Crystal, Theory, Remark, Result
single He atom on pristine freestanding graphene, transition-state theory on RPBE-D3(0) on r2SCAN+rVV10 geometries, "not checked against measurements; rough, by a factor of ten or more; no tunnelling", "log10 of the rate of crossing the barrier through the sheet in s⁻¹ (per opening, from the gas at 1 bar, 25 °C) -176.6; log10 of the rate of crossing the barrier through the sheet in s⁻¹ (per opening, from the gas at 1 bar, 400 °C) -74.7"
dissociation of gaseous SbH2(SH) into SbH2 and SH, ωB97M-V//ωB97X-D3(BJ), not checked against measurements, bond dissociation energy at 0 K 2.48 eV